Within r2SCAN+rVV10, C10H12S3 [C2/m] is found to have a theoretical density of 1.51 g/cm^3.

Ti6Nb5Au [Immm] was studied in r2SCAN, where its theoretical density equals 7.62 g/cm^3.